First-principles data

| compound | symmetry | system | theory | remark | result |
|---|---|---|---|---|---|
| tetragonal Nb5 Ru1 (110) surface | No. 123 | d_slab = 6.8 Å | r²SCAN+D3(BJ) | - | surface energy 2.92 J/m2 |
| tetragonal B4 Fe10 Ga1 Ge1 | No. 97 | - | r2SCAN | - | near-Fermi-level density of states (DOS, window half-width ≈ 0.4 eV) 0.503 states/eV per atom; near-E_F spin polarization -38.37 %; largest local spin magnetic moment μ_spin 2.628 μB; mixing enthalpy with respect to I4/mcm Fe₅B₂Ga and I4/mcm Fe₅B₂Ge -1.517 meV atom⁻¹ |
| TiGeO4 | Cmmm | - | r2SCAN | - | calculated maximum gap around the Fermi energy 1.711 eV; calculated highest occupied to lowest unoccupied eigenvalue gap 1.711 eV |
| orthorhombic ordered Mg₀.₅Zn₀.₅O | No. 25 | v_Zn[0] center (site 1 of 3), 32-atom simulation cell | r2SCAN | - | average outward movement of the atoms coordinating the defect site 0.212 Å; largest host-atom relaxation distance 0.237 Å |
| MgZn2-type ScTc₂ (101̄0) surface | - | d_slab = 9.0 Å | GAM | - | E_vac − E_F 3.44 eV |
| orthorhombic Cd1 Cu1 Si2 Ti3 Zn2 | No. 38 | - | r2SCAN | - | near-Fermi-level density of states (DOS, window half-width ≈ 0.4 eV) 0.734 states/eV per atom |
| orthorhombic Rh1 Sc1 Si3 (100) surface | No. 65 | d_slab = 7.8 Å | PBEsol | - | surface energy 1.60 J/m2 |
| tetragonal Ge1 La1 Mg2 Sn1 (100) surface | No. 107 | d_slab = 6.6 Å | r2SCAN | doubtful | near-Fermi-level density of states (DOS, window half-width ≈ 0.2 eV) 0.586 states/eV per atom |